Calculated properties

Crystal; Space group; Case; Functional; Remark; Result
PbHf3O8; Pmmm, orthorhombic; -; HSE; -; theoretical energy gap 2.90 eV
AgZnAuI4; I-4, tetragonal; -; r²SCAN; -; volume 36.2 Å^3/atom
Y3NiRh2; Pnma; -; r²SCAN; -; "calculated density 7.04 g cm⁻³; ΔE vs. competing phases 31 meV atom⁻¹; E_coh 5.32 eV per atom; total density of states (TDOS) at EF 0.46 per eV per atom"
MgV2O3; P-3m1, trigonal; temperature: 300, mass of: Mg, mass: 50.9; Boltzmann equation in r2SCAN+U, with Mg's mass set to 50.9; without scattering by spins; "b-axis κL at room temperature (r2SCAN+U, phonon BTE, one element's mass altered) 28.28 W/(m·K); κL along c at room temperature (r2SCAN+U BTE, modified mass for one element) 24.12 W/(m·K)"
Ti4Be2C5; P-3m1, trigonal; -; r²SCAN; -; E_f -0.78 eV per atom
TiPtGe; F-43m; temperature: 300; Boltzmann equation in PET-MAD, on a structure that the potential relaxed and DFT didn't; -; "directionally averaged lattice contribution to the thermal conductivity at room temperature (MLFF + BTE) 26.83 W/(m·K); lattice thermal conductivity (LTC) along the highest-LTC direction, MLFF-based BTE, 300 K 26.83 W/(m·K); LTC in the most thermally resistive direction at room temperature from the phonon Boltzmann equation with MLIP force constants 26.83 W/(m·K); ratio of largest to smallest principal lattice thermal conductivity at room temperature from the phonon Boltzmann equation with a machine-learnt potential 1.00; isotropic average of κl at room temperature in the absence of isotopic disorder (MLFF-based Boltzmann transport calculation) 27.58 W/(m·K); MLIP-BTE average phonon linewidth normalized by frequency at room temperature 0.46 %"
Cs2NiO4; Pnma, orthorhombic; -; a learned potential, on a structure that the potential relaxed and DFT didn't; -; "volume after relaxation with a machine-learning interatomic potential instead of DFT 20.26 Å^3/atom; E_f (MLIP energy and geometry, not DFT-relaxed) -0.926 eV per atom; machine-learned force field energy above the hull of competing phases (MLFF-optimised geometry, not optimised by DFT) 254 meV atom⁻¹"
HgMo3Se6; C2/m; -; r2SCAN+rVV10; -; bulk modulus 41 GPa